Simulation summary

Formula & Space group & Theory & Remark & ΔE_f [eV per atom] & measured \\
\hline
Sc2LaSbO6 & R32 & PBE & - & -2.85 & - \\
Cd4Mg2Se3Te3 & P3m1 & PBE & - & -0.68 & - \\
Zn4MgSe2Te3 & I-4m2 & RPBE & - & -0.63 & - \\
wurtzite GaAs & P6_3mc & PBE & - & -0.34 & GaAs (F-43m): formation enthalpy = -71 kJ/mol (298 K) \\
Hf2CS MAX phase & P63/mmc & optB86b-vdW & doubtful: it includes the strain energy of another functional's geometry & -1.50 & - \\
SnHgS2 & P-6m2 & MACE-MPA-0 (machine-learned potential) & doubtful: it includes the strain energy of another functional's geometry & -0.07 & - \\
BiNaS2 & R-3m & PBE & - & -0.74 & - \\
ordered Ta0.5Nb0.5C & Pm & r²SCAN+rVV10 & doubtful: it includes the strain energy of another functional's geometry & -0.22 & - \\
Pb4Mg2S5Se & P3m1 & PBEsol & doubtful: it includes the strain energy of another functional's geometry & -0.63 & - \\
GaInCu2O4 & P-3m1 & WC & - & -1.19 & - \\
Ni3PtGe4 & P2_1/m & PBE & - & -0.35 & - \\
In3As2Sb & Cm & r2SCAN & - & -0.32 & - \\
B1 CaO & - & r2SCAN & - & -3.25 & formation enthalpy = -634.9 kJ/mol (cubic, 298 K) \\
tetragonal SnSrO3 & I4/mcm & r2SCAN & doubtful: it includes the strain energy of another functional's geometry & -2.50 & - \\
NbZrCN & P3m1 & PET-OMat-S (machine-learned potential) & - & -1.05 & - \\
CsCl-type HgCa & Pm-3m & PBEsol & - & -0.63 & formation enthalpy = -114 kJ/mol (298 K, Knudsen effusion mass spectrometry) \\
In2SeS & P-6m2 & PBEsol+D3 & doubtful: it includes the strain energy of another functional's geometry & -0.54 & - \\
Co6Fe6TmC6 & R-3m & PBE & - & 0.05 & - \\
FeVP2S6 & C2 & PBE & doubtful: it includes the strain energy of another functional's geometry & -0.39 & - \\
Mo2HfN3 & P-3m1 & PBE+rVV10L & - & -0.75 & - \\
HgZn5Te6 & Pm & rSCAN & doubtful: it includes the strain energy of another functional's geometry & -0.49 & - \\
Fe4PtNi5 & P2/m & SevenNet-0 (machine-learned potential) & - & -0.02 & - \\
NaLuH2F2 & R3m & PBE+D3(BJ) & - & -2.03 & - \\
Pb5C4Ge & P3m1 & TPSS & doubtful: it includes the strain energy of another functional's geometry & 1.29 & - \\